First-principles data

formula  system  method  remark  nuclear quadrupole coupling constant C_Q of ¹⁷O [MHz]  electric field gradient asymmetry parameter
amorphous 1:1:2 indium-gallium-zinc oxide  O atom (bonded to 4 Zn; 3.70 Å from the defect) at interstitial H (charge +1; as a hydroxyl; nearest metals Zn at 2.4 Å, Zn at 2.6 Å, Ga at 2.6 Å, In at 2.8 Å and Ga at 2.8 Å)  DFT (r2SCAN)  such values missed their lab check; a learned potential made the glass  1.92  0.71